DFT results

* cubic VF3 (vanadium trifluoride) (Pm-3m, #221): r²SCAN+SOC largest spin moment on one atom 1.890 μB, largest orbital moment on one atom, in size 0.049 μB
* rhombohedral barium zinc bismuth bromide (BaZnBiBr) (R-3m, #166): HSE06 formation energy -1.2 eV per atom